Calculated properties

Mg6NbO8 (Cmme), gap: G0W0, wavelength: 589, thickness: 500 by r2SCAN with independent particles and G0W0's gap, where absorption reaches 1 per μm (remark: by direct transitions alone, 1.85 eV above the indirect gap) -> photon energy at which the absorption coefficient reaches 1 μm⁻¹ 4.09 eV
beryllium chloride (Pa-3) by PBE0 -> enthalpy of formation -1.54 eV atom⁻¹; vs expt.: BeCl2 (phase not stated): formation enthalpy = -118.5 kcal/mol, or -1.713 eV/atom (298 K)
SbAs3O6 (P21) by r2SCAN -> net magnetic moment μ 0.00 Bohr magnetons per atom
Fe5Co4Al (R-3m) by PBEsol -> phonon-limited resistivity along the most conductive direction at room temperature 4.22 uOhm cm, average current spin polarisation with electron–phonon scattering alone 87 %, magnitude of the mean spin polarization P of the phonon-limited conductivity 87 %, largest phonon-limited transport spin polarisation along any direction 89 %
Pt2SnS6 (P-31m) by r2SCAN+rVV10 -> crystal density 6.15 g/cm^3, energy relative to the most stable decomposition products -5 meV/atom, cohesive energy per atom 4.29 eV atom⁻¹
Bi2SeS2 (R-3m) by HSE06 -> calculated band gap 1.35 eV
LiMg3PtAg3 (R-3m), spin-orbit: if heavy by Ziman's formula (on r2SCAN's electron-phonon coupling, with PBEsol's spin-orbit correction) -> r2SCAN phonon-limited temperature coefficient of resistivity α at room temperature with any correction for spin-orbit coupling 0.348 % per K
PbCrO4 (I41/a) by r2SCAN -> net magnetic moment μ 0.00 Bohr magnetons per atom
MnAlSi (I4mm) by r2SCAN+rVV10 -> enthalpy of formation -0.32 eV atom⁻¹
monocalcium aluminate (P63mc) by r2SCAN -> crystal density 2.00 g/cm^3, energy relative to the most stable decomposition products 186 meV/atom, cohesive energy per atom 6.09 eV atom⁻¹; vs expt.: CaAl2O4 (P21/c): density = 2.98 g/cm³ (printed as relative density)
Sc5Si2S3 (C2/m), spin-orbit: if heavy by phonons alone in r2SCAN, at 300 K -> phonon contribution to the electrical resistivity at room temperature 19.23 uOhm cm, electron mean free path λ at room temperature (r2SCAN, with any SOC correction) 14.5 nm
LiCaCuSiS4 (I-4), (001) face, differently terminated by r2SCAN (remark: may be polar) -> surface energy γ 0.79 J m⁻²